Simulation summary

r²SCAN gives PdNi4AlP (#123) an electronic density of states near the Fermi level (within about 0.4 eV) of 0.277 states/eV per atom.
optPBE-vdW predicts that a neutral Mo vacancy (VMo) in Hf2MoFe3 (#166) (24-atom cell) (remark: not the ground state) has an electronic density of states near the Fermi level (within about 0.4 eV) of 1.048 states/eV per atom, a spin polarization P close to the Fermi level of -8.53 %, a total spin magnetic moment of the cell of 15.17 μ_B and a maximum spin magnetic moment on a single atom of 1.637 μ_B.
rev-vdW-DF2 gives the (100) surface of W5Ag3 (Immm) (8.3 Å film) a work function of 4.41 eV.
LDA predicts that a Hg-on-In substitution (HgIn) in ZnInAlTe4 (#82) (1 in 5) (remark: doubtful: it includes the strain energy of another functional's geometry) has a substitution energy E_sub of 1.01 eV.
vdW-DF3-opt1 predicts that Si substituting for In (site 3 of 3) in In4Ga3AlN8 (Cmm2) (1 in 8) (remark: doubtful: it includes the strain energy of another functional's geometry) has a substitution energy E_sub of -1.80 eV.
mTASK gives GeBiSbTe4 (#11) a calculated energy band gap of 0.77 eV. Experiment gives GeBiSbTe4 (trigonal, R-3m) a band gap of 0.2 eV.
rVV10 predicts that ordered ZrBr1.5Cl1.5 (#189) has an electronic density of states near the Fermi level (within about 0.4 eV) of 0.718 states/eV per atom.
MVS gives a neutral Ti vacancy (VTi) (next to 3 N) in Ti4Si2CN (#164) (32-atom cell) an electronic density of states near the Fermi level (within about 0.4 eV) of 0.377 states/eV per atom.